Compound, Space group, Functional, Remark, Result
RuCuZn₂, "R3̄m, #166", SevenNet-l3i5 (machine-learned potential), -, Hill-averaged shear modulus GH 37.93 GPa; isotropic Young's modulus in the Voigt–Reuss–Hill (VRH) scheme 105.0 GPa; elastic tensor component C11 227.3 GPa; elastic tensor component C12 148.4 GPa; elastic tensor component C13 93.94 GPa; elastic tensor component C33 229.3 GPa
Sr₂Cu₂Zn, "C2/m, #12", MACE-MPA-0 (machine-learned potential), -, Hill-averaged shear modulus GH 16.40 GPa; isotropic Young's modulus in the Voigt–Reuss–Hill (VRH) scheme 41.22 GPa; Poisson's ratio (Voigt–Reuss–Hill average) 0.257; longitudinal acoustic velocity (polycrystalline average) 3.235 km/s; vt (polycrystal) 1.851 km/s; elastic Debye temperature θD 208.0 K
MgZnSeTe, "R3m, #160", GGA-PBEsol, -, Hill-averaged shear modulus GH 18.20 GPa; isotropic Young's modulus in the Voigt–Reuss–Hill (VRH) scheme 48.53 GPa; elastic tensor component C11 81.10 GPa; elastic tensor component C12 37.00 GPa; elastic tensor component C13 30.21 GPa; elastic tensor component C33 79.64 GPa
ScHfZn₂, "P4/mmm, #123", SevenNet-l3i5 (machine-learned potential), -, Hill-averaged shear modulus GH 29.35 GPa; isotropic Young's modulus in the Voigt–Reuss–Hill (VRH) scheme 79.89 GPa; elastic tensor component C11 111.2 GPa; elastic tensor component C12 90.94 GPa; elastic tensor component C13 86.81 GPa; elastic tensor component C33 110.6 GPa
KTlSe₂, "I4/mcm, #140", GGA-PBEsol, -, Hill-averaged shear modulus GH 11.76 GPa; isotropic Young's modulus in the Voigt–Reuss–Hill (VRH) scheme 29.85 GPa; elastic tensor component C11 37.99 GPa; elastic tensor component C12 12.22 GPa; elastic tensor component C13 8.28 GPa; elastic tensor component C33 63.70 GPa
HgIn₂PbBr₄, "C2/m, #12", SevenNet-l3i5 (machine-learned potential), doubtful: it relaxed to a cell whose proportions differ from the given one's by over 8%, Hill-averaged shear modulus GH 3.95 GPa; isotropic Young's modulus in the Voigt–Reuss–Hill (VRH) scheme 9.72 GPa; ω_max(Γ) of the simulation cell 114.7 cm-1; Poisson's ratio (Voigt–Reuss–Hill average) 0.231; longitudinal acoustic velocity (polycrystalline average) 1.441 km/s; vt (polycrystal) 0.852 km/s
Ga2Al2PSb3, Pmm2, GGA-PBEsol, -, Hill-averaged shear modulus GH 33.02 GPa; isotropic Young's modulus in the Voigt–Reuss–Hill (VRH) scheme 83.39 GPa; ω_max(Γ) of the simulation cell 404.0 cm-1; Poisson's ratio (Voigt–Reuss–Hill average) 0.263; empirically predicted hardness HV 4.986 GPa; longitudinal acoustic velocity (polycrystalline average) 4.717 km/s
In2GaAs2Sb, P-3m1, PET-OMat-S (machine-learned potential), -, Hill-averaged shear modulus GH 16.84 GPa; isotropic Young's modulus in the Voigt–Reuss–Hill (VRH) scheme 45.85 GPa; elastic tensor component C11 76.64 GPa; elastic tensor component C12 50.72 GPa; elastic tensor component C13 42.00 GPa; elastic tensor component C33 73.60 GPa